amorphous Al2O3 with 7.2 OH per nm², reaction O-H* + B2H6 → O-B2H5* + H2, 1.11 nm² cell by ωB97M-V//r²SCAN+rVV10 (remark: not checked against measurements; one patch of a glass that a learned potential made; other bonds change too; the slab has a lower form) -> energy of the adsorbed products relative to the separated reactants -0.71 eV, overall reaction energy, separated reactants to separated products -0.58 eV, E_des of the gaseous product 0.13 eV
hydroxylated monoclinic ZrO2(-111), with 4.5 bridging OH per nm², etch step *Zr + *OH + HCl(g) → *Zr-Cl + H2O(g) (HCl turning OH into H2O), 1.33 nm² cell by r²SCAN+rVV10 (remark: not checked against measurements) -> overall reaction energy, separated reactants to separated products -0.50 eV, reaction energy from the separated reactants to the separated products, at the best site found -0.64 eV, energy of the adsorbed product state with respect to the separated reactants -1.77 eV, desorption energy of the volatile product 1.27 eV
the reaction CH3NHCH* → CH3NHC* + H* on W(110) by RPBE//rev-vdW-DF2 (remark: not checked against measurements) -> reaction energy E_rxn, non-interacting separate adsorbates -0.61 eV
CHNH* dissociation to CNH* + H* at the (321) surface of molybdenum by RPBE//rev-vdW-DF2 (remark: not checked against measurements) -> reaction energy E_rxn, non-interacting separate adsorbates -0.39 eV
hydrogenated amorphous silicon, with 10% H (modelled as H12Si108), reaction Si-Si + H2 → Si-H + H-Si of one molecule with one Si-Si bond, at one 2.37 Å bond picked for a low transition state, with the attacked Si bonded to 4 Si, and the leaving Si to 4 Si at angles of 84°, 121° and 131° to the bond by r²SCAN+rVV10 (remark: this method missed its lab check on reaction energies; a learned potential made the glass; some cells of the glass have a lower form) -> ΔrE relative to the infinitely separated molecule and glass, negative if exoergic 0.23 eV
the reaction CH2NH* → CH2N* + H* on Ru(0001) by r²SCAN+rVV10//rev-vdW-DF2 (remark: not checked against measurements) -> reaction energy E_rxn, non-interacting separate adsorbates -0.77 eV
the reaction AlH(CH3)* → Al(CH3)* + H* on Al-terminated Al3Ti(110) by RPBE//rev-vdW-DF2 (remark: this method puts whole depositions too far uphill) -> reaction energy E_rxn, non-interacting separate adsorbates 0.10 eV
a-SiO2 with an OH site density of 4.1 sites/nm², reaction OH* + MeSH → SMe* + H2O (MeSH = methanethiol), 1.45 nm² supercell by optB88-vdW//r²SCAN+rVV10 (remark: not checked against measurements; one patch of a glass that a learned potential made; the reference surface relaxed to a lower form; the slab has a lower form) -> energy of the adsorbed products relative to the separated reactants 0.20 eV, overall reaction energy, separated reactants to separated products 0.66 eV, E_des of the gaseous product 0.46 eV
organosilicate glass (SiCOH) with CH2 as a quarter of its bridges (modelled as Si32C16O48H32), reaction Si-O + HCl → Si-Cl + H-O of one molecule with one Si-O bond, at one 1.63 Å bond picked for a low product, with the attacked Si bonded to 3 O and 1 C, and the leaving O to 2 Si at an angle of 148° to the bond by r²SCAN on r²SCAN+rVV10 geometries (remark: the same calculation in r2SCAN+rVV10 missed its lab check on reaction energies; the glass is a bond-switching model) -> ΔrE relative to the infinitely separated molecule and glass, negative if exoergic 0.27 eV
monoclinic HfO2(-111) hydroxylated to 2.3 OH/nm² at terminal sites and 2.3 OH/nm² at bridging sites, reaction Hf(NMe2)4 → HfC6H18N3* + C2H6N(H)* (in which the surface's O-H bond parts, with what it took from the surface in brackets; Hf(NMe2)4 = tetrakis(dimethylamido)hafnium), 1.31 nm² supercell by HSE06-D3(BJ)//r²SCAN+rVV10 (remark: not checked against measurements) -> reaction energy before product desorption, relative to the separated reactants, with the surface annealed -5.10 eV
the reaction SiI2OC(CH3)(CHC(CH3)(O))* → acac* + SiI2* on Si-terminated CoSi2(111), acac: acetylacetonate by rev-vdW-DF2 (remark: not checked against measurements) -> reaction energy E_rxn, non-interacting separate adsorbates 0.53 eV
amorphous Si3N4 with 4.3×10¹⁴ cm⁻² NH2 and 4.3×10¹⁴ cm⁻² NH, reaction [C5H7O2]* + Hf(NO3)4 → NO3* + [C5H7O2]Hf(NO3)3 at a full inhibitor layer of acetylacetone (enol) (bound by Hacac + NH2* → C5H7O2* + NH3; 3.4 per nm²), less one molecule per cell,, 1.16 nm² supercell by r²SCAN+rVV10 (remark: not checked against measurements; its edge-sharing tetrahedra may be unusually reactive; one patch of a glass that a learned potential made; the separated products may be too high; the slab has a lower form) -> overall reaction energy, separated reactants to separated products -0.53 eV
dissociation of adsorbed H2O into adsorbed OH and an adsorbed H atom on Ni-terminated δ-Ni2Si(100) (axes b < a < c) by optB88-vdW//rev-vdW-DF2 (remark: not checked against measurements) -> reaction energy E_rxn, non-interacting separate adsorbates -0.25 eV
the reaction Pt(CH2)(CH3)(cod)* → Pt(CH3)(cod)* + CH2* on Si-terminated PtSi(011) (axes b < a < c), cod: 1,5-cyclooctadiene by RPBE//rev-vdW-DF2 (remark: this method puts whole depositions too far uphill) -> reaction energy E_rxn, non-interacting separate adsorbates 0.02 eV
OC(O)CC(O)CF2O* dissociation to CF2C(O)CC(O)O* + O* at the (111) surface of copper by rev-vdW-DF2 (remark: not checked against measurements) -> reaction energy E_rxn, non-interacting separate adsorbates 1.15 eV
the reaction cyclo[CH(SiCl2)CHCHCHCH]* → cyclo[CH(SiCl)CHCHCHCH]* + Cl* on Co/Si-terminated CoSi(100) by RPBE//rev-vdW-DF2 (remark: not checked against measurements) -> reaction energy E_rxn, non-interacting separate adsorbates 0.03 eV